DFT results

Ga3ZnY (I4mm) was studied in PET-OMAD-S (machine-learned potential), where its ΔH_f equals -0.44 eV atom⁻¹.

In2Ni2Co (P3m1) was studied in DFT-r2SCAN (remark: doubtful), where its incompressibility equals 115 GPa.

Within DFT-r2SCAN, Zn3HgSe2Te2 (P3m1) (+1.5% uniaxial strain along [11-20]) (remark: without LO-TO splitting) is found to have a highest phonon wavenumber at q = 0 (without LO–TO splitting) of 215 1/cm.

Within DFT-PBEsol, TiNbZrN3 (P6_322) is found to have a minimum optical phonon frequency ω_min at the Γ point (imaginary modes negative) of 155.8 1/cm, a basal-plane resistivity due to electron-phonon scattering at room temperature of 34.94 μΩ cm, a ρ_ph(300 K) along c of 33.32 μΩ cm, an electron-phonon coupling strength λ of 0.550 and an electron mean free path (EMFP) at room temperature of 3.372 nm.

InSrClBr2 (P2_1/m) (+2.4% biaxial strain in the (001) plane) was studied in DFT-HSE06, where its calculated electronic band gap equals 3.77 eV.

Within DFT-HSE06, TlIn2Hf (I-4m2) is found to have a Θ_D (elastic) of 226.6 K.

Within DFT-r2SCAN, In6GaP2As5 (R3m) is found to have an atomic volume of 26.9 Å3/atom.

Within PET-OMat-S (machine-learned potential), CdNa2KH5 (Immm) is found to have an atomic volume of 15.0 Å3/atom.

Within DFT-HSE06, Al5NbTi2 (I4/mmm) (remark: doubtful: it includes the strain energy of another functional's geometry) is found to have a ΔH_f of -0.46 eV atom⁻¹.

RbNaPtF6 (P312) was studied in DFT-r2SCAN (remark: without LO-TO splitting), where its highest phonon wavenumber at q = 0 (without LO–TO splitting) equals 588 1/cm.

Within DFT-r2SCAN, CuNi2Ti (P4/mmm) is found to have an atomic volume of 12.0 Å3/atom.

Within DFT-r2SCAN, NiCo2Ru2 (P2/m) (-2% biaxial strain in the (001) plane) is found to have a net magnetization of 0.93 μ_B/atom.

AuAgCs6O2 (P-6m2) was studied in DFT-HSE06, where its cell length a equals 8.211 Å, its cell length c equals 7.218 Å, its volumetric mass density equals 4.470 g cm⁻³ and its average nearest-neighbor distance ⟨d_NN⟩ equals 3.076 Å.

Within DFT-PBEsol, Pb4Si3C (P3m1) is found to have a ΔH_f of 0.79 eV atom⁻¹.

TiCa6O8 (Fm-3m) was studied in DFT-r2SCAN, where its volumetric mass density equals 3.312 g cm⁻³, its average nearest-neighbor distance ⟨d_NN⟩ equals 2.192 Å, its cell length a equals 9.416 Å and its mean Ti-site bond distance (CN = 6) equals 2.006 Å.

Ag8BC3 (Pm-3m) was studied in HISS (remark: doubtful: it includes the strain energy of another functional's geometry), where its energy relative to the composition-weighted average of Ag2B and Ag2C in their Fm-3m forms equals -5.970 meV atom⁻¹.